Sn(SeO3)2 (P21/c): theory against experiment

Density
- calculated, DFT-PBE: 4.28 g/cm³
- calculated, r2SCAN+rVV10: 4.71 g/cm³
- calculated, DFT-r2SCAN: 4.57 g/cm³
- calculated, DFT-HSE06: 4.469 g/cm³
- calculated, DFT-PBEsol: 4.567 g/cm³
- lab: 4.68 g/cm³ (β, monoclinic, single crystal, calculated from X-ray cell)